Simulation summary

| crystal | symmetry | case | theory | remark | result |
|---|---|---|---|---|---|
| WTi2VC4 | C2/m | (010) surface plane, 7.5 Å slab | r2SCAN meta-GGA | - | N(E) within ~0.2 eV of E_F 0.417 states/eV per atom |
| MnCo5Zn2 | I4/mmm | - | PBEsol+DMFT | - | maximum long-time d-shell magnetic moment in the paramagnetic phase 2.896 μ_B; maximum instantaneous local moment of a d shell 3.221 μ_B |
| NbSe2IBr | P-1 | nanosheet, 4-layer slab | r2SCAN+D3(BJ) | - | ionization energy 5.3 eV |
| W2Ru5Co | Amm2 | neutral missing Co atom, simulation box of 32 atoms | HSE06 hybrid DFT | - | N(E) within ~0.4 eV of E_F 0.591 states/eV per atom |
| Mg2AgInSe4 | Cm | (010) surface plane, 6.4 Å slab | r2SCAN meta-GGA | - | theoretical smallest direct gap 1.291 eV |
| TaSnPtS6 | Cm | - | rVV10 | - | atomic volume 22 Å³/atom |
| Ag4CdGe2S7 | Cc | Br substituting for S (site 6 of 7), 1 in 14 | DFT-LDA | doubtful: the moment doesn't fit the electron count, so bands are partly filled on this k-mesh | total magnetization of the cell 0.889 μ_B; max. atomic spin moment m_s 0.185 μ_B |
| BeAg2GeS4 | I-4 | Bi substitutional on Ge, 1/4 substitution | r2SCAN+D3(BJ) | - | total magnetization of the cell 1 μ_B; max. atomic spin moment m_s 0.131 μ_B |